First-principles data

| crystal | symmetry | functional | mass per unit volume [g/cc] | E_compound − E_competing phases [meV per atom] | E_coh [eV/atom] | density of states at the Fermi level [per eV per atom] |
|---|---|---|---|---|---|---|
| Hf₄ON | P2₁/c | DFT (r2SCAN) | 13.49 | 41 | 7.13 | 0.43 |